DFT results

stannite ZnCu2SiTe4, biaxially strained by +2.4% in the (001) plane by SevenNet-l3i5 (machine-learned potential) → strain energy 5.403 meV atom⁻¹, average in-plane normal stress (+ tensile, − compressive) 1.296 GPa
Zn7Ru in Fm-3m, No. 225, [001] axis strained uniaxially by +1% by r²SCAN (remark: doubtful) → strain energy 0.496 meV atom⁻¹
LuAu2 in P6/mmm, +3.6% uniaxial strain along [0001] by OFR2 (remark: doubtful) → strain energy 6.921 meV atom⁻¹
ordered In2.5Ga0.5AlNP3 in Cm, No. 8, +2% [001] uniaxial strain, lateral dimensions fixed by MACE-MPA-0 (machine-learned potential) → strain energy 3.609 meV atom⁻¹, applied uniaxial stress (σ > 0 for tension) 2.654 GPa
nevskite (BiSe) in P-3m1, +0.75% uniaxial strain along [1-100] by rVV10 → strain energy 0.153 meV atom⁻¹, applied uniaxial stress (σ > 0 for tension) 0.319 GPa
Ga3InN3Sb in Cm, No. 8, biaxially strained by -1.2% in the (001) plane by GGA-PBEsol (remark: doubtful) → strain energy 1.539 meV atom⁻¹
Zr3Hf3GeSi2 in P-62m, No. 189, biaxially strained by +0.5% in the (11-20) plane by PET-OMat-S (machine-learned potential) → strain energy 0.565 meV atom⁻¹, average in-plane normal stress (+ tensile, − compressive) 0.940 GPa
KBa2BiO5 in Immm, -1% biaxial strain in the (010) plane by GGA-PBEsol → strain energy 2.007 meV atom⁻¹, average in-plane normal stress (+ tensile, − compressive) -1.750 GPa
In6WO12 in R-3, +1.6% biaxial strain in the (10-10) plane by GGA-PBEsol → strain energy 4.302 meV atom⁻¹, average in-plane normal stress (+ tensile, − compressive) 3.594 GPa
ordered SbGaS0.5Se2.5 in Cm, No. 8, +1.5% [001] uniaxial strain, lateral dimensions fixed by rev-vdW-DF2 → strain energy 1.042 meV atom⁻¹, applied uniaxial stress (σ > 0 for tension) 1.004 GPa
ordered Sn0.5Ge0.5O2 in Cmmm, No. 65, (100) biaxial strain, ε∥ = +2.4%, ε⊥ = 0 by CHGNet 0.3.0+D3(BJ) (machine-learned potential) → strain energy 16.21 meV atom⁻¹, average in-plane normal stress (+ tensile, − compressive) 9.501 GPa
Al2In4P5As in P3m1, No. 156, biaxially strained by -1.6% in the (0001) plane by PET-OMAD-S (machine-learned potential) → strain energy 5.556 meV atom⁻¹, average in-plane normal stress (+ tensile, − compressive) -2.324 GPa
Hf3GeO in Cmcm, -2.4% uniaxial strain along [100] by GGA-PBEsol → strain energy 4.463 meV atom⁻¹, applied uniaxial stress (σ > 0 for tension) -3.384 GPa
In2Ag2MgSr in P-3m1, No. 164, biaxially strained by +1% in the (0001) plane by HSE12s (remark: doubtful) → strain energy 1.975 meV atom⁻¹
Sc5Pt4Li in P4/mmm, -2.4% biaxial strain in the (001) plane by PET-OMAD-S (machine-learned potential) → strain energy 7.858 meV atom⁻¹, average in-plane normal stress (+ tensile, − compressive) -2.752 GPa
Bi2Se3 in P31c, -1% biaxial strain in the (10-10) plane by GGA-PBEsol → strain energy 0.914 meV atom⁻¹, average in-plane normal stress (+ tensile, − compressive) -0.507 GPa